{"formula": "AlSc2YN4", "sg": "R-3m", "case": "+0.8% biaxial strain in the (10-10) plane", "xc": "PET-OMat-S (machine-learned potential)", "min. optical phonon freq. at Γ (imag. as negative) [cm-1]": 121.8}
{"formula": "B20 NiSi", "case": "-1.2% uniaxial strain along [001]", "xc": "GGA-PBEsol", "min. optical phonon freq. at Γ (imag. as negative) [cm-1]": 104.3}
{"formula": "InGa4Sb5", "sg": "Imm2", "xc": "r2SCAN meta-GGA", "min. optical phonon freq. at Γ (imag. as negative) [cm-1]": 41.99}
{"formula": "Sc6NiRu2Ir3", "sg": "C2/m", "case": "+2% uniaxial strain along [010]", "xc": "r2SCAN meta-GGA", "min. optical phonon freq. at Γ (imag. as negative) [cm-1]": 104.4}
{"formula": "MgCdZn2Se2S2", "sg": "C2", "case": "-2.25% biaxial strain in the (001) plane", "xc": "GGA-PBEsol", "min. optical phonon freq. at Γ (imag. as negative) [cm-1]": 61.39}
{"formula": "InNaCs2Cl6", "sg": "Fm-3m", "xc": "GGA-PBEsol", "min. optical phonon freq. at Γ (imag. as negative) [cm-1]": 22.92}
{"formula": "Co2FeAl", "sg": "Fm-3m", "case": "-3% biaxial strain in the (001) plane", "xc": "HISS", "min. optical phonon freq. at Γ (imag. as negative) [cm-1]": 233.8}
{"formula": "WZn2CdAs4", "sg": "I-42m", "case": "on the lattice of MgZn2WAs4", "xc": "r2SCAN meta-GGA", "min. optical phonon freq. at Γ (imag. as negative) [cm-1]": 46.48}
{"formula": "Heusler SnPd2Y", "xc": "HSE06 hybrid DFT", "min. optical phonon freq. at Γ (imag. as negative) [cm-1]": 55.88}
{"formula": "PtSrGe3", "sg": "I4mm", "case": "at 5 GPa", "xc": "HSE12", "min. optical phonon freq. at Γ (imag. as negative) [cm-1]": 100.0}
{"formula": "LiZn2AlO4", "sg": "I-42m", "xc": "MACE-MPA-0 (machine-learned potential)", "min. optical phonon freq. at Γ (imag. as negative) [cm-1]": 153.3}
{"formula": "NiFe3Mn4", "sg": "P4/mmm", "xc": "GGA-PBEsol", "min. optical phonon freq. at Γ (imag. as negative) [cm-1]": 123.4}